DFT results

| crystal | system | method | remark | result |
|---|---|---|---|---|
| amorphous oxide with a metal composition of In:Ga:Zn = 1:1:4 | Ga atom (neighbours O at 1.81, 1.87 and 1.89 Å; H at 1.53 Å; nearest metal Ga at 3.04 Å; 1.53 Å from the defect) at interstitial H (charge -1; as H on metal; nearest metals Ga at 1.5 Å, In at 2.3 Å, Zn at 2.5 Å, Zn at 2.5 Å and Zn at 3.1 Å) | LAK on r2SCAN geometries | such values missed their lab check; a learned potential made the glass; usually not the lowest form at this charge; includes a lasting rearrangement of the glass | quadrupole interaction constant C_Q of the ⁷¹Ga nucleus -20.5 MHz; asymmetry η$_{Q}$ of the quadrupole coupling tensor 0.23 |
| InGaZnO$_{4}$ in a low-density amorphous state at 5.53 g/cm³ | Ga atom (bonded to 5 O at 1.86 to 2.07 Å), no defects, quench #5 | r2SCAN with semicore states | such values missed their lab check; a learned potential made the glass | quadrupole interaction constant C_Q of the ⁷¹Ga nucleus -20.3 MHz |
| amorphous oxide with a metal composition of In:Ga:Zn = 1:3:2 | Ga atom (bonded to 4 O; 3.96 Å from the defect) at an O vacancy holding one H (charge +1; as H on metal; the missing O was bonded to 1 In, 1 Ga and 1 Zn; nearest metals Zn at 1.8 Å, In at 2.2 Å, Ga at 2.7 Å, Zn at 3.3 Å and Zn at 3.7 Å) | LAK on r2SCAN geometries | such values missed their lab check; a learned potential made the glass | quadrupole interaction constant C_Q of the ⁷¹Ga nucleus -21.9 MHz |
| amorphous In-Ga oxide (In:Ga = 1:5) | Ga atom (bonded to 4 O; 3.69 Å from the defect) at an O vacancy (charge +2; the missing O was bonded to 1 In and 2 Ga; nearest metals Ga at 2.0 Å, In at 2.4 Å, Ga at 2.5 Å, Ga at 3.4 Å and Ga at 3.7 Å) | HSE06 on r2SCAN geometries | such values missed their lab check; a learned potential made the glass; the structure isn't a minimum in HSE06; includes a lasting rearrangement of the glass | quadrupole interaction constant C_Q of the ⁷¹Ga nucleus 24.5 MHz |
| amorphous In-Ga oxide (In:Ga = 1:2) | Ga atom (bonded to 5 O; 3.68 Å from the defect) at interstitial H (charge -1; as a hydroxyl; nearest metals In at 2.6 Å, In at 2.7 Å, Ga at 2.9 Å, Ga at 3.0 Å and Ga at 3.2 Å) | LAK on r2SCAN geometries | such values missed their lab check; a learned potential made the glass; metals trap two of the electrons, and in HSE06 such forms are almost never as stable as charge +1; includes a lasting rearrangement of the glass | quadrupole interaction constant C_Q of the ⁷¹Ga nucleus 15.1 MHz |
| amorphous In-Ga-Zn oxide (In:Ga:Zn = 4:1:1) | Ga atom (bonded to 4 O; 2.24 Å from the defect) at interstitial H (charge -1; as H on metal; nearest metals Zn at 1.7 Å, In at 2.1 Å, Ga at 2.2 Å, In at 3.2 Å and In at 3.7 Å) | r2SCAN | such values missed their lab check; a learned potential made the glass; usually not the lowest form at this charge; includes a lasting rearrangement of the glass | quadrupole interaction constant C_Q of the ⁷¹Ga nucleus -18.5 MHz; asymmetry η$_{Q}$ of the quadrupole coupling tensor 0.75 |
| amorphous oxide with a metal composition of In:Ga:Zn = 2:1:2 | Ga atom (bonded to 4 O; 2.69 Å from the defect) at an O vacancy (charge +2; the missing O was bonded to 1 In, 1 Ga and 1 Zn; nearest metals Zn at 2.3 Å, Ga at 2.7 Å, In at 3.0 Å, In at 3.1 Å and Ga at 3.4 Å) | LAK on r2SCAN geometries | such values missed their lab check; a learned potential made the glass; the sign means little, as η is near 1 | quadrupole interaction constant C_Q of the ⁷¹Ga nucleus -28.0 MHz |
| amorphous In-Ga-Zn oxide (In:Ga:Zn = 2:3:1) | Ga atom (bonded to 5 O; to 4 O without the defect; 3.88 Å from the defect) at an O vacancy holding one H (charge -1; as H on metal; the missing O was bonded to 1 In, 2 Ga and 1 Zn; nearest metals Zn at 1.5 Å, Ga at 1.8 Å, Ga at 2.1 Å, Zn at 2.6 Å and In at 3.6 Å) | HSE06 on r2SCAN geometries | such values missed their lab check; a learned potential made the glass; metals trap two of the electrons, and in HSE06 such forms are almost never as stable as charge +1 | quadrupole interaction constant C_Q of the ⁷¹Ga nucleus -12.5 MHz |
| amorphous Ga$_{2}$O$_{3}$ | Ga atom (bonded to 4 O; to 5 O without the defect; 2.31 Å from the defect) at an O vacancy holding one H (charge +1; as H on metal; the missing O was bonded to 4 Ga; nearest metals Ga at 1.8 Å, Ga at 2.1 Å, Ga at 2.2 Å, Ga at 2.3 Å and Ga at 3.4 Å) | r2SCAN | such values missed their lab check; a learned potential made the glass | quadrupole interaction constant C_Q of the ⁷¹Ga nucleus 20.0 MHz; asymmetry η$_{Q}$ of the quadrupole coupling tensor 0.82 |
| amorphous oxide with a metal composition of In:Ga:Zn = 2:2:1 | Ga atom (bonded to 4 O; 2.87 Å from the defect) at interstitial H (charge +1; as a hydroxyl; nearest metals Ga at 2.4 Å, In at 2.5 Å, Zn at 2.8 Å, Ga at 2.9 Å and In at 3.4 Å) | HSE06 on r2SCAN geometries | such values missed their lab check; a learned potential made the glass | quadrupole interaction constant C_Q of the ⁷¹Ga nucleus 22.4 MHz |
| amorphous oxide with a metal composition of In:Ga:Zn = 4:2:3 | Ga atom (bonded to 5 O at 1.89 to 2.03 Å), no defects, quench #4 | LAK on r2SCAN geometries | such values missed their lab check; a learned potential made the glass | quadrupole interaction constant C_Q of the ⁷¹Ga nucleus 13.2 MHz |
| amorphous In-Ga-Zn oxide (In:Ga:Zn = 2:1:1) | Ga atom (bonded to 4 O at 1.84 to 1.91 Å), defect-free, quenched sample 4 | LAK on r2SCAN geometries | such values missed their lab check; a learned potential made the glass | quadrupole interaction constant C_Q of the ⁷¹Ga nucleus 12.1 MHz |
| indium gallium oxide (amorphous, 3 In per 1 Ga) | Ga atom (bonded to 4 O; 3.98 Å from the defect) at interstitial H (charge -1; as a hydroxyl; nearest metals In at 2.5 Å, In at 2.7 Å, In at 2.7 Å, In at 2.7 Å and In at 2.8 Å) | r2SCAN | such values missed their lab check; a learned potential made the glass; it may ionize in a larger cell; metals trap two of the electrons, and in HSE06 such forms are almost never as stable as charge +1 | quadrupole interaction constant C_Q of the ⁷¹Ga nucleus -18.2 MHz; asymmetry η$_{Q}$ of the quadrupole coupling tensor 0.38 |
| amorphous oxide with a metal composition of In:Ga:Zn = 1:2:1 | Ga atom (bonded to 5 O at 1.84 to 2.14 Å), no defects, quench #1 | LAK on r2SCAN geometries | such values missed their lab check; a learned potential made the glass | quadrupole interaction constant C_Q of the ⁷¹Ga nucleus 15.3 MHz |